First-principles data

Calculations on SrAlGaTe4 (I222) with AM05 (remark: doubtful: it includes the strain energy of another functional's geometry) yield a SrAl<sub>2</sub>Te<sub>4</sub>–SrGa<sub>2</sub>Te<sub>4</sub> mixing energy (I422 endmembers as reference) of 1.317 meV per atom.